Calculated properties

Within r2SCAN+rVV10, a TlBS3(010) slab in P21/c, No. 14 (5.9 Å film) is found to have an electron affinity of 2.5 eV.

Within LDA, the (11-20) surface of LiIr in P-6m2 (5.3 Å film) is found to have a calculated band gap of 0.0 eV.

Within LDA, a V2RuCoGe2(100) slab in Pmn21, No. 31 (5.7 Å film) is found to have a work function of 4.6 eV.

Within SevenNet-l3i5 (machine-learned potential), a neutral In vacancy (next to 3 As and 1 P) in In3PAs2 in P3m1 (24-atom cell, from the pure elements) is found to have a formation energy of 2.1 eV.

Within r2SCAN+D4, a neutral Al-on-P antisite defect (next to 1 B) in Al6GaBP8 in I-4m2, No. 119 (32-atom cell, from the pure elements) (remark: doubtful: it includes the strain energy of another functional's geometry) is found to have a formation energy of 3.4 eV.

a L12 VPt3(111) slab (6.8 Å film) was studied in SevenNet-l3i5 (machine-learned potential), where its surface energy equals 1.5 J/m².

Neutral H at an interstitial site in Pd (27-atom cell, from the pure elements) was studied in r2SCAN+rVV10 (remark: doubtful: it includes the strain energy of another functional's geometry), where its formation energy equals -0.1 eV.

The (010) surface of In3P2As in Imm2 (12.6 Å film) was studied in PW91 (remark: doubtful: it includes the strain energy of another functional's geometry), where its surface energy equals 0.6 J/m².

Within MACE-MPA-0 (machine-learned potential), a neutral Sn-on-Mg antisite defect in MgSn2O4 in Imma, No. 74 (28-atom cell, from the pure elements) is found to have a formation energy of 3.2 eV.

Ta3CN2 in Amm2, No. 38 was studied in LDA (remark: doubtful: it includes the strain energy of another functional's geometry), where its formation energy equals -1.3 eV per atom.

Within PBEsol, a HfTaN2(11-20) slab in P-6m2, No. 187 (7.5 Å film) is found to have a calculated band gap of 0.0 eV.

Within PET-OMat-S+D3(BJ) (machine-learned potential), a neutral Te-on-Bi antisite defect (site 4 of 5) in Bi5SbSeTe8 in P1, No. 1 (30-atom cell, from the pure elements) is found to have a formation energy of 0.8 eV.

Within PET-OMAD-S (machine-learned potential), a neutral Mg vacancy defect (next to 2 P and 2 Se) in Mg4P2Se in P4/mmm, No. 123 (28-atom cell, from the pure elements) is found to have a formation energy of 1.9 eV.

Within PBE, Sc6TaNbO14 in C2, No. 5 is found to have a volume of 12 Å³ per atom.

BaSrZrSnO6 in Pmmm, No. 47 was studied in r²SCAN, where its electron effective mass equals 0.40 electron masses.

Within LDA, C15 ZrZn2 in Fd-3m, No. 227 is found to have a density of states within about 0.4 eV of the Fermi level of 0.964 states/eV per atom.

Within LDA, a CoAgSb2(10-10) slab in P-3m1, No. 164 (13.9 Å film) is found to have a mean distance to the nearest neighbour of 2.551 Å, a distance between the film's outermost nuclei of 12.54 Å and a shortest distance between two atoms of 2.455 Å.

Within HSEsol, Zn5S3SeTe in Imm2, No. 44 is found to have a calculated band gap of 2.0 eV.

a cubic K2PtBr6(111) slab in Fm-3m, No. 225 (17.3 Å film) was studied in LDA, where its ionization energy equals 6.3 eV.

TaTiPN in I-4m2, No. 119 was studied in SevenNet-0 (machine-learned potential) (remark: doubtful: the cell and its end members may not have kept one structure), where its energy of mixing from TaTiN2 and TaTiP2 in the P4/mmm structure equals 215.7 meV/atom.

Within PBEsol, BaSr2Zr2SnO9 in Cmmm, No. 65 (remark: doubtful) is found to have a hole mass (harmonic mean over directions) of 1.166 m_e.

Within PBEsol, a thin (11-20)-oriented layer of Ta2C (about 8 Å thick, with Hf for the outermost Ta) is found to have a work function of 3.3 eV.

a PdMg3(111) slab in Pm-3m, No. 221 (4.8 Å film) was studied in LDA, where its work function equals 3.5 eV.

Within LDA, a MgSiP2(010) slab in Pna21, No. 33 (4.0 Å film) (remark: doubtful: it includes the strain energy of another functional's geometry) is found to have a surface energy of 0.8 J/m².